Simulation summary

We ran PET-OMat-S (machine-learned potential) on NiCoFe2 (#123) (uniaxial [100] strain of -1.5%) and found that its cell volume per atom is 11.3 Å^3/atom. We ran SevenNet-l3i5 (machine-learned potential) on Y2NBr3 (#72) (at 3 GPa) and found that its cell volume per atom is 23.7 Å^3/atom.